Computed values

compound  symmetry  case  functional  remark  result
PtPd<sub>3</sub>P  C2/m  Zn<sub>Pt</sub>, on 1 of 6 sublattice sites  MACE-MPA-0 (machine-learned potential)  -  substitution energy E<sub>sub</sub> -0.18 eV
Hf<sub>2</sub>ZrSe<sub>2</sub>Te<sub>4</sub>  P3m1  P<sub>Se</sub> (next to 3 Zr), on 1 of 8 sublattice sites  MS-B86bl  doubtful: it includes the strain energy of another functional's geometry  substitution energy E<sub>sub</sub> 1.35 eV
BaAgBiS3  P21/m  neutral Ba-on-Bi antisite, 24-atom cell  r2SCAN+D3(BJ)-ATM  doubtful  net spin magnetic moment per cell 0.317 μB; largest on-site spin moment 0.055 μB
ZrCo<sub>4</sub>P<sub>2</sub>  P4<sub>2</sub>/mnm  -  PET-OMat-S (machine-learned potential)  -  bulk elastic modulus 211 GPa
UFe2B6  Immm  Se substituting for B (3-fold site), 1 in 18  PET-OMat-S (machine-learned potential)  -  substitution energy E<sub>sub</sub> 5.33 eV
RuPt<sub>5</sub>  P4/mmm  (110) slab, d<sub>slab</sub> = 3.9 Å  HSEsol  doubtful: it includes the strain energy of another functional's geometry  surface energy 2.48 J m⁻²
Ru<sub>4</sub>Co  R-3m  -  r²SCAN  -  net magnetic moment μ 0.48 μ_B/atom
PtPdNi<sub>2</sub>  R-3m  (11-20) slab, d<sub>slab</sub> = 8.0 Å  GAM  -  E<sub>vac</sub> − E<sub>F</sub> 4.64 eV
Rh<sub>2</sub>CoSn  I4/mmm  (100) slab, d<sub>slab</sub> = 8.0 Å  MS1  -  E<sub>vac</sub> − E<sub>F</sub> 4.64 eV
Y<sub>8</sub>Ni<sub>4</sub>AlGa<sub>3</sub>  I4/mmm  -  PBEsol+DMFT  -  highest long-lived on-site d-electron moment in the paramagnetic (PM) phase 0.111 μB; max. instantaneous d moment 1.030 μB; ratio of the quasiparticle effective mass to the band mass 1.150
In<sub>5</sub>GaAs<sub>2</sub>Sb<sub>4</sub>  C2  (100) slab, d<sub>slab</sub> = 13.4 Å  HISS  -  theoretical smallest valence-to-conduction band gap at the same k-point 0.939 eV
Ta2Au  P4/nmm  -  optPBE-vdW  -  density of states N(E) averaged over approximately E<sub>F</sub> ± 0.4 eV 0.713 states/eV per atom